DFT results

Within PBEsol on HSE06 geometries, a Ga–Ga defect pair (Ga(Si)–Ga(Si)) in 4H-SiC (4H polytype, charge -1, spin 1/2, on the hexagonal site of Si and the hexagonal site of Si, about Cs symmetry, nucleus: Si with 4 C at 1.83 to 1.89 Å, 1.83 Å from the atom with the most spin) (remark: the isotropic part lacks core polarization) is found to have an isotropic ²⁹Si hyperfine coupling a of 10.9 MHz and an axial ²⁹Si hyperfine coupling b (A∥ = a + 2b) of -0.01 MHz. A N–Se defect pair (N(Si)–Se(Si)) in diamond cubic Si (charge 0, spin 1/2, about C3v symmetry, nucleus: Si with 4 Si at 2.35 to 2.37 Å, 3.75 Å from the atom with the most spin, mean of 6 alike) was studied in DFT-HSE06 (remark: the cell is far too small for this state; sensitive to the k-mesh; the isotropic part lacks core polarization), where its isotropic ²⁹Si hyperfine coupling a equals -13.6 MHz and its axial ²⁹Si hyperfine coupling b (A∥ = a + 2b) equals -0.59 MHz.